DFT results

At the DD-PBE0 level, F_O in a-InGaZnO$_{4}$ (cooling rate 270 K/ps) (4-fold O site, pre-defect distances 1.87/1.98 Å to Zn and 2.08/2.22 Å to In) (remark: a learned potential made the glass; not checked against measurements; one site in one model) shows a Fermi level, counted upwards from the conduction band minimum, at which the ion takes two electrons and parts into a neutral O vacancy and a distant ion (charge +1) of 0.30 eV.
According to HSE06 (relaxed in HSE06), fluorine substituting for oxygen in amorphous indium gallium zinc oxide (In:Ga:Zn = 5:1:6) (threefold O site in the pristine host, with Ga at 1.84 Å and In at 2.06 and 2.16 Å) (remark: a learned potential made the glass; not checked against measurements; one site in one model; includes a lasting rearrangement of the glass) has a Fermi level, counted upwards from the conduction band minimum, at which the ion takes two electrons and parts into a neutral O vacancy and a distant ion (charge +1) of 0.29 eV.